Simulation summary

compound	symmetry	case	theory	remark	result
ordered SnS0.5Se1.5	P3m1	(0001) plane strained biaxially by -1%	PBE+D3(BJ)	-	unit-cell parameter a 3.759 angstrom; c lattice constant 12.03 angstrom; crystal density 5.710 g/cm^3; mean nearest-neighbor separation 2.676 angstrom; shortest Sn–neighbor distance in the first coordination shell 2.615 angstrom; first-shell Sn bond distance (max.) 2.710 angstrom
rutile WO2	P4_2/mnm	-	DFT (LDA)	-	density of states N(E) averaged over approximately EF ± 0.2 eV 0.295 states/eV per atom
ordered PbSe0.75S0.25	Pm-3m	-	optB88-vdW	-	bulk modulus 51 GPa
Ga2Al3P2As3	R3m	+3% uniaxial strain parallel to [1-100]	DFT (PBEsol)	-	me* 0.13 mₑ
Mo3NbN4	Pm-3m	-	DFT (PBE)	-	volume per atom 10.3 A^3/atom
BiSbTe3	R3m	-1.5% uniaxial strain parallel to [11-20]	PBE+D3(BJ)	-	c lattice constant 30.19 angstrom; crystal density 7.335 g/cm^3; mean nearest-neighbor separation 3.055 angstrom; shortest Te–neighbor distance in the first coordination shell 3.004 angstrom; first-shell Te bond distance (max.) 3.230 angstrom; avg. transverse strain εT 0.509 %
NaNdS2	R-3m	(0001) plane strained biaxially by +1%	r2SCAN0+D4	-	calculated band-gap energy 4.18 eV
anatase TiO2	I41/amd	+2% biaxial strain in the (001) plane, other dimensions held	r2SCAN+D3(BJ)	-	elastic strain energy 14.21 meV atom⁻¹; mean biaxial stress (tension positive) 9.503 GPa
As2Te3	-	sheet	DFT (r2SCAN)	doubtful: it includes the strain energy of another functional's geometry	formation energy per atom 0.03 eV atom⁻¹
ordered Al1.5Ga0.5O3	R32	-	DFT (PBEsol)	-	volume per atom 8.9 A^3/atom
RbMn3TaO9	P-6c2	-	PBE+U	-	unit-cell parameter a 7.441 angstrom; c lattice constant 10.09 angstrom
Hf3ScN4	Pm-3m	-	DFT (PBEsol)	-	formation energy per atom -1.99 eV atom⁻¹
In2GaP3	P3m1	-	DFT (PBE)	-	formation energy per atom -0.26 eV atom⁻¹
SnBiInTe4	-	nanosheet	DFT (PBE)	doubtful	EA 4.54 eV
CrPC	R-3m	-	DFT (LDA)	doubtful: it includes the strain energy of another functional's geometry	formation energy per atom 0.42 eV atom⁻¹
EuSr2AlBi3	Cmce	-	PBE+U	-	volume per atom 36.8 A^3/atom